## monoclinic KSbP₂Se₆ (space group P2₁)
a photodiode's simulation (drift-diffusion, with HSE06's gap and carriers and r2SCAN+rVV10's spectrum) results
bandwidth-efficiency product: 0.00 GHz

## ilmenite-type ZnGeO3 (space group R-3)
a photodiode's simulation (drift-diffusion, with HSE06's gap and AMSET on r2SCAN's bands) results
bandwidth-efficiency product: 0.00 GHz

## tetragonal CuZn₂GaTe₄ (space group I4̄2m)
a photodiode's simulation (drift-diffusion, with HSE06's gap and carriers and r2SCAN's spectrum) results
bandwidth-efficiency product: 0.00 GHz
QE at 980 nm: 0.00 %

## Mg2CdO3 (space group P-3m1)
a photodiode's simulation (drift-diffusion, with HSE06's gap and AMSET on r2SCAN's bands) results
bandwidth-efficiency product: 0.00 GHz
QE at 470 nm: 0.00 %

## NaSbP2S6 (space group P21)
a photodiode's simulation (drift-diffusion, with HSE06's gap and carriers and r2SCAN+rVV10's spectrum) results
bandwidth-efficiency product: 0.00 GHz

## rhombohedral MgHfO₃ (space group R3c)
a photodiode's simulation (drift-diffusion, with HSE06's gap and AMSET on r2SCAN's bands) results
bandwidth-efficiency product: 0.00 GHz
QE at 213 nm: 0.00 %

## monoclinic GeSiS₃ (space group C2/m)
a photodiode's simulation (drift-diffusion, with HSE06's gap and carriers and r2SCAN+rVV10's spectrum) results
bandwidth-efficiency product: 0.00 GHz

## trigonal NaCaBiF₆ (space group P3)
a photodiode's simulation (drift-diffusion, with HSE06's gap and AMSET on r2SCAN's bands) results
bandwidth-efficiency product: 0.00 GHz
QE at 355 nm: 0.00 %

## sanbornite (BaSi₂O₅)
a photodiode's simulation (drift-diffusion, with HSE06's gap and AMSET on r2SCAN's bands) results
bandwidth-efficiency product: 0.00 GHz
QE at 193 nm: 0.00 %

## BiScO4 (space group P2/c)
a photodiode's simulation (drift-diffusion, with HSE06's gap and AMSET on r2SCAN's bands) results
bandwidth-efficiency product: 0.00 GHz
QE at 580 nm: 0.00 %

## monoclinic KSbP₂S₆ (space group P2₁)
a photodiode's simulation (drift-diffusion, with HSE06's gap and carriers and r2SCAN+rVV10's spectrum) results
bandwidth-efficiency product: 0.00 GHz

## Ca2ZrO4 (space group Pbam)
a photodiode's simulation (drift-diffusion, with HSE06's gap and AMSET on r2SCAN's bands) results
bandwidth-efficiency product: 0.00 GHz
QE at 266 nm: 0.00 %

## monoclinic Na₂GeS₃ (space group P2₁/c)
a photodiode's simulation (drift-diffusion, with HSE06's gap and AMSET on r2SCAN's bands) results
bandwidth-efficiency product: 0.00 GHz
QE at 355 nm: 0.00 %

## ilmenite-type MgSnO₃ (space group R3̄)
a photodiode's simulation (drift-diffusion, with HSE06's gap and AMSET on r2SCAN's bands) results
bandwidth-efficiency product: 0.00 GHz

## monoclinic ZnIn₂TeS₃ (space group P2/m)
a photodiode's simulation (drift-diffusion, with HSE06's gap and carriers and r2SCAN+rVV10's spectrum) results
bandwidth-efficiency product: 0.00 GHz
QE at 980 nm: 0.00 %

## tetragonal SrLa₂Te₄ (space group I4̄2d)
a photodiode's simulation (drift-diffusion, with HSE06's gap and carriers and r2SCAN+rVV10's spectrum) results
bandwidth-efficiency product: 0.00 GHz
QE at 850 nm: 0.00 %

## orthorhombic BaYAgTe₃ (space group Cmcm)
a photodiode's simulation (drift-diffusion, with HSE06's gap and carriers and r2SCAN+rVV10's spectrum) results
bandwidth-efficiency product: 0.00 GHz
QE at 850 nm: 0.00 %

## monoclinic GeSeS (space group P2₁/c)
a photodiode's simulation (drift-diffusion, with HSE06's gap and carriers and r2SCAN+rVV10's spectrum) results
bandwidth-efficiency product: 0.00 GHz
QE at 980 nm: 0.00 %

## cubic AcGaO₃ (space group Pm3̄m)
a photodiode's simulation (drift-diffusion, with HSE06's gap and AMSET on r2SCAN's bands) results
bandwidth-efficiency product: 0.00 GHz
QE at 266 nm: 0.00 %

## cubic CaIn₂O₄ (space group Fd3̄m)
a photodiode's simulation (drift-diffusion, with HSE06's gap and AMSET on r2SCAN's bands) results
bandwidth-efficiency product: 0.00 GHz
QE at 355 nm: 0.00 %